Simulation summary

[LDA] t-Hf₀.₂₅Zr₀.₇₅O₂:La (P42/nmc) with 12.5% La on the cation sublattice and 3.12% charge-compensating V_O on the O sublattice, zero stress, one Zr₂₁Hf₇La₄O₆₂ special quasirandom structure (SQS) (remark: the same calculation in r2SCAN+rVV10 missed its lab check; the polar phase is strongly distorted; the tetragonal cell is distorted, and is tetragonal only on average): E − E_Pca2_1 = -39.8 meV per formula unit